| Formula | Space group | Case | Method | Result |
|---|---|---|---|---|
| tetragonal Ga<sub>2</sub>NP | P-4m2 | - | PET-MAD-S 1.6 (machine-learned potential) | V/N 15.3 Å³ per atom |
| monoclinic ordered Hf<sub>0.5</sub>Zr<sub>0.5</sub>O<sub>2</sub> | P2<sub>1</sub> | +2.4% equibiaxial strain in (001) | HSE06@PBE | calculated smallest direct gap 6.055 eV |